Computed values

K6Si2O7 (P21/c), at 16 GPa; r2SCAN; d_max from K to its first coordination shell: 2.804 Å; relative volume change: -19.00 %
GaLi₃K₂O₄ (P2₁/c), +1.6% biaxial strain in the (001) plane; PBE; d_max from K to its first coordination shell: 3.089 Å; strain perpendicular to the (001) plane: -1.062 %
K4P3Br3 (Cm), at 1.5 GPa; PBE; d_max from K to its first coordination shell: 3.821 Å; relative volume change: -16.58 %
K₂S₃ (Cmc2₁), -1.5% biaxial strain in the (001) plane; PBEsol; d_max from K to its first coordination shell: 3.564 Å; strain perpendicular to the (001) plane: 1.313 %
KCu2TaSe4 (Ama2), +2% biaxial strain in the (010) plane; r2SCAN; d_max from K to its first coordination shell: 3.982 Å; strain perpendicular to the (010) plane: -1.494 %
K2Au3 (Immm), +2.4% biaxial strain in the (001) plane; r2SCAN (remark: doubtful); d_max from K to its first coordination shell: 3.935 Å
Hf₂ScKO₆ (Amm2), at 10 GPa; PBE; d_max from K to its first coordination shell: 3.539 Å; relative volume change: -6.226 %
AuKO₂ (Cmcm); PBE; d_max from K to its first coordination shell: 2.916 Å
NiNaKF₄ (Fmm2), -1% biaxial strain in the (110) plane; r2SCAN; d_max from K to its first coordination shell: 2.824 Å; strain perpendicular to the (110) plane: 0.861 %
ordered K₀.₅Li₀.₅AuS (Amm2); PBE; d_max from K to its first coordination shell: 3.723 Å
KH₂PO₃S (Cm), +1% biaxial strain in the (100) plane; PBEsol; d_max from K to its first coordination shell: 3.085 Å; strain perpendicular to the (100) plane: -0.942 %
KScTi2O6 (Pmm2), at 10 GPa; PBEsol; d_max from K to its first coordination shell: 3.097 Å; relative volume change: -7.327 %
KRbS₃ (Cmc2₁); PBEsol; d_max from K to its first coordination shell: 3.678 Å
Au₃KS₂ (C2/m), -1.5% biaxial strain in the (001) plane; PBE; d_max from K to its first coordination shell: 3.515 Å
Sn₂K₂Se₅ (C2/c), at 3 GPa; r2SCAN; d_max from K to its first coordination shell: 4.101 Å; relative volume change: -9.844 %
K₂Te₃ (Pnma), +2.25% biaxial strain in the (001) plane; PBEsol; d_max from K to its first coordination shell: 3.875 Å; strain perpendicular to the (001) plane: -1.967 %